Ti₂NbSi₂ (space group No. 127) by r²SCAN => formation energy -0.80 eV/atom
aluminum orthoniobate (AlNbO₄) (space group No. 15), (110) face, 8.6 Å film by LAK => E_vac − E_CBM 3.78 eV